Crystal, Space group, Method, Result
ZrPtPdMg, F-43m, rSCAN, average DOS within approximately ±0.2 eV of the Fermi level 0.585 states/eV per atom; average vF 5.802 10⁵ m/s
Au8SF6, R-3, PET-MAD-S 1.6 (machine-learned potential), lowest optical phonon frequency at Γ (imaginary shown as negative) 19.23 cm^-1
SrPbSb2O4Cl2, Amm2, r²SCAN+rVV10, theoretical lowest direct bandgap 3.284 eV
Ta3Mo4, R-3m, EAM (force field), shear modulus (VRH average) 94.74 GPa; Young's modulus (Voigt–Reuss–Hill average) 249.7 GPa; single-crystal elastic constant C11 361.9 GPa; single-crystal elastic constant C12 168.7 GPa; single-crystal elastic constant C13 158.5 GPa; single-crystal elastic constant C33 357.8 GPa